| Crystal | Case | Functional | Remark | Dissociation energy at 0 K [eV] |
|---|---|---|---|---|
| breakup of the free Rh(PF3)4⁻ ion into separated Rh(PF3)3 and PF3⁻ fragments | - | ωB97M-V//ωB97X-D3(BJ) | not checked against measurements | 5.46 |
| the gas-phase dissociation HfF3(OH)⁺ → HfF2(OH) + F⁺ | - | ωB97M-V//ωB97X-D3(BJ) | not checked against measurements | 12.38 |
| gas-phase dissociation Ir(hfac)(CO)2⁻ → Ir(hfac)(CO)⁻ + CO | hfac: hexafluoroacetylacetonato | ωB97M-V//ωB97X-D3(BJ) | not checked against measurements | 2.44 |
| gas-phase dissociation FeCp(SiH3)(CO)⁺ (rearranged) → Fe(SiH3)(CO)⁺ + Cp | - | ωB97M-V//ωB97X-D3(BJ) | not checked against measurements; a ground state's spin is unsure; spin-contaminated | 3.87 |
| gas-phase dissociation SiF4(thf)⁻ (in loosely held pieces) → SiF4⁻ + THF | thf: tetrahydrofuran | ωB97M-V//ωB97X-D3(BJ) | not checked against measurements; the ion is at best metastable; a dipole-bound anion wouldn't show in this basis | 0.34 |
| breakup of the gaseous Al(NH2)⁺ ion into a singly charged aluminum cation and neutral NH2 | - | ωB97M-V//ωB97X-D3(BJ) | not checked against measurements | 1.61 |
| gas-phase dissociation B(OEt)3⁺ → B(OEt)2⁺ + OEt | - | ωB97M-V//ωB97X-D3(BJ) | not checked against measurements; a structure keeps a stray imaginary mode | 1.72 |
| unimolecular decomposition of the free WCl3Br2 cation to Br + WCl3Br⁺ | - | ωB97M-V//ωB97X-D3(BJ) | not checked against measurements; far from the other functionals | 1.41 |
| cleavage of free Mo(CO)3(NH3)⁺ into Mo(CO)3 and NH3 with the charge remaining on Mo(CO)3 | - | ωB97M-V//ωB97X-D3(BJ) | not checked against measurements; far from the other functionals | 2.05 |
| formation of CF3CFCH2OH⁻ and F from the weakly bound fragment complex C2F5CH2OH⁻ in the gas phase | parent molecule: 2,2,3,3,3-pentafluoro-1-propanol | ωB97M-V//ωB97X-D3(BJ) | not checked against measurements | 3.38 |
| unimolecular decomposition of the free GeFBr cation to F + GeBr⁺ | - | ωB97M-V//ωB97X-D3(BJ) | not checked against measurements | 2.27 |
| gas-phase dissociation ZnCl(dmp)⁺ → ZnCl⁺ + dmp | dmp: 3-dimethylaminopropyl | ωB97M-V//ωB97X-D3(BJ) | not checked against measurements | 4.51 |
| gas-phase dissociation ScHEt2⁻ (rearranged) → ScEt2⁻ + H | - | ωB97M-V//ωB97X-D3(BJ) | not checked against measurements | 2.89 |
| gas-phase dissociation SiCl2(NMe2)2⁻ → SiCl(NMe2)2⁻ + Cl | - | ωB97M-V//ωB97X-D3(BJ) | not checked against measurements; the ion is at best metastable; a dipole-bound anion wouldn't show in this basis | 3.02 |
| loss of Cl⁻ from gaseous TaFCl4⁻ to give TaFCl3 | - | ωB97M-V//ωB97X-D3(BJ) | not checked against measurements | 2.80 |
| the gas-phase dissociation HC3N⁻ → NCC⁻ + CH | parent molecule: cyanoacetylene | ωB97M-V//ωB97X-D3(BJ) | not checked against measurements | 6.46 |